Simulation summary

Calculations on Ti3VB4 [Pm, no. 6] with AM05 yield a calculated band gap of 0.00 eV.

With PBEsol+D3, we obtain for La3Al3N2O6 [Cm, no. 8] (+3% uniaxial deformation along [010]) a calculated band gap of 2.33 eV.